First-principles data

## NiTeSe (P3m1, no. 156)
r2SCAN+rVV10 results
main component V_zz of the EFG tensor at Se: 8.74 ×10²¹ V/m²
asymmetry parameter η of the Se EFG tensor: 0.00

## BiMnO5As (P-1, no. 2)
r2SCAN+U results
bulk modulus K: 61 GPa

## CdBrF (P21/m, no. 11)
r2SCAN+rVV10 shifted to the HSE06 gap results
long-wavelength refractive index: 1.81
optical permittivity ε_opt: 3.29
index of refraction n for 589 nm light: 1.85
zero-frequency electronic birefringence Δn(0): 0.052
birefringence at 589 nm: 0.061
Abbe number: 29

## cesium ytterbium aluminum telluride CsYbAlTe3 (Cmcm, no. 63)
r2SCAN+rVV10 results
avg. Bader charge (Cs): 0.78 e
avg. Bader charge (Yb): 1.46 e
avg. Bader charge (Al): 1.91 e
avg. Bader charge (Te): -1.38 e

## magnesium chromium tin oxide Mg30CrSnO32 (P4/mmm, no. 123)
DFT-HSE06 results
calculated band gap including spin-orbit coupling: 2.72 eV

## Ir4La2Ge3P (P-4m2, no. 115)
DFT-r2SCAN results
calculated band-gap energy: 0.00 eV

## HfNi3 intermetallic (R-3m, no. 166)
DFT-r2SCAN results
worst-axis resistivity scaling figure of merit ρ_0 × λ: 57.6 ×10⁻¹⁶ Ω m²

## NbVWMo intermetallic (F-43m, no. 216)
DFT-r2SCAN results
E_f: -0.05 eV per atom

## Ti5FeSn3 (Pbcm)
DFT-r2SCAN results
atomic volume: 17.9 Å³/atom

## La8PtCu2 (C2/m)
DFT-r2SCAN results
La 5d contribution to N(E_F) in states per eV per La atom: 0.88
La 4f contribution to N(E_F) in states per eV per La atom: 0.11
Pt 5d contribution to N(E_F) in states per eV per Pt atom: 0.19
Cu 3d contribution to N(E_F) in states per eV per Cu atom: 0.092

## radium bismuth fluoride Ra2BiF8 (Imm2, no. 44)
DFT-r2SCAN results
main component V_zz of the EFG tensor at Ra: -8.52 ×10²¹ V/m²
asymmetry parameter η of the Ra EFG tensor: 0.82
main component V_zz of the EFG tensor at Bi: -15.6 ×10²¹ V/m²
asymmetry parameter η of the Bi EFG tensor: 0.62
magnitude of C_Q(Bi): 159 MHz
highest ν_NQR(Bi): 25.6 MHz

## Sc4SiS2 (Cmcm)
DFT-r2SCAN results
worst-axis resistivity scaling figure of merit ρ_0 × λ: 30.2 ×10⁻¹⁶ Ω m²

## Sc3MgRu2 intermetallic (P4/mmm, no. 123)
DFT-r2SCAN results
ε″ (interband, 3 eV): 12
ε″ (interband, 5 eV): 9.0

## Sn2SeS (P21/m, no. 11)
r2SCAN+rVV10 results
46 component of the elastic stiffness tensor in Voigt notation: 0.2 GPa

## sodium calcium technetium hydride NaCa2TcH6 (Fm-3m, no. 225)
DFT-r2SCAN results
main component V_zz of the EFG tensor at Na: 0.00 ×10²¹ V/m²
main component V_zz of the EFG tensor at Ca: 0.00 ×10²¹ V/m²
main component V_zz of the EFG tensor at Tc: 0.00 ×10²¹ V/m²
main component V_zz of the EFG tensor at H: 1.19 ×10²¹ V/m²
asymmetry parameter η of the H EFG tensor: 0.00
magnitude of C_Q(H): 0.082 MHz

## ScFeSi2 (Cmce)
DFT-r2SCAN results
magnetic moment per atom: 0.01 μB/atom

## Sc5Ga2Bi intermetallic (I4/mcm, no. 140)
DFT-r2SCAN results
Sc 3d contribution to N(E_F) in states per eV per Sc atom: 1.16
Ga 4s contribution to N(E_F) in states per eV per Ga atom: 0.009
Ga 4p contribution to N(E_F) in states per eV per Ga atom: 0.18
Bi 6s contribution to N(E_F) in states per eV per Bi atom: 0.004
Bi 6p contribution to N(E_F) in states per eV per Bi atom: 0.042

## gold(II) sulfate (Pbca, no. 61)
r2SCAN+rVV10 results
a-axis hole mass m_h,a: 4.9 m_0
hole effective mass along the c axis: 7.7 m_0
m*_h,b: 28 m_0

## KTlSiSe3 (C2/m)
r2SCAN+rVV10 results
per-atom electron population of the occupied Se(4p) states: 4.6
barycentre of the filled part of the Se 4p band referenced to the valence band edge E_v: -1.99 eV

## LiGeTaO5 (C2/c, no. 15)
DFT-r2SCAN results
electron effective mass m*: 1.30 m_0

## LaY2Ir9 intermetallic (R-3m, no. 166)
DFT-r2SCAN results
bare intraband plasma frequency ħω_p: 3.10 eV
minimum unscreened plasma energy over polarizations: 2.99 eV
first (lowest) plasmon energy: 14.23 eV
−ε_1/ε_2 at 633 nm: 0.31
α_s (opaque sample): 34 %
visible light transmittance of a 10 nm film: 15 %

## palladium ruthenium telluride Pd2RuTe6 (Pnnm, no. 58)
r2SCAN+rVV10 results
distance between the nearest ruthenium and tellurium atoms: 2.63 Å
distance between the nearest palladium and tellurium atoms: 2.66 Å

## Ba2Au7Al12 intermetallic (P-6, no. 174)
DFT-r2SCAN results
Ba 5d contribution to N(E_F) in states per eV per Ba atom: 0.40
Au 5d contribution to N(E_F) in states per eV per Au atom: 0.076
Al 3p contribution to N(E_F) in states per eV per Al atom: 0.30

## calcium tin sulfide CaSnS3 (Pnma, no. 62)
DFT-r2SCAN results
electron mass parallel to the b-axis: 0.31 m_0
electron m* (∥ c): 0.84 m_0
conduction-band effective mass along a: 1.5 m_0

## C14H12N4O3 (P-1, no. 2)
r2SCAN+rVV10 results
VB1–VB2 splitting: 0.09 eV

## SrCaY2 (P4mm)
DFT-r2SCAN results
ε″ (interband, 3 eV): 4.1
ε″ (interband, 5 eV): 3.0

## MnAl2Te4 (P-42m)
r2SCAN+rVV10 results
average spin moment m_s per Mn site including the moments it induces: 5 Bohr magnetons

## Cu2SF (Imma, no. 74)
DFT-r2SCAN results
11 component of the elastic stiffness tensor in Voigt notation: 191 GPa
12 component of the elastic stiffness tensor in Voigt notation: 84.4 GPa
13 component of the elastic stiffness tensor in Voigt notation: 42.3 GPa
22 component of the elastic stiffness tensor in Voigt notation: 136 GPa
23 component of the elastic stiffness tensor in Voigt notation: 51.3 GPa
33 component of the elastic stiffness tensor in Voigt notation: 31.1 GPa

## Ta4NbC4 (I4/m)
DFT-r2SCAN results
bulk modulus K: 282 GPa

## Li3Y2BiSe6 (C2/m)
r2SCAN shifted to the HSE06 gap with spin–orbit coupling results
calculated absorption threshold measured from the band-gap energy: 0.16 eV
photon energy at which the direct absorption coefficient reaches 10 μm⁻¹: 2.65 eV
coefficient of direct absorption for 589 nm light: 0.00 per μm
ideal solar cell efficiency η (thickness L = 0.5 μm, direct absorption): 9.9 %

## iron aluminum boride Fe6Al2B (Fm-3m, no. 225)
DFT-r2SCAN results
mean Bader basin volume V_Bader of Fe: 13.2 Å^3
mean Bader basin volume V_Bader of Al: 8.9 Å^3
mean Bader basin volume V_Bader of B: 9.0 Å^3

## lanthanum yttrium hafnium nitride LaY2HfN4 (P2/m, no. 10)
DFT-r2SCAN results
per-atom electron population of the occupied Hf(5d) states: 2.0
mean energy of the filled hafnium 5d states measured from the Fermi level: -3.76 eV
per-atom electron population of the occupied N(2p) states: 4.1
mean energy of the filled nitrogen 2p states measured from the Fermi level: -3.51 eV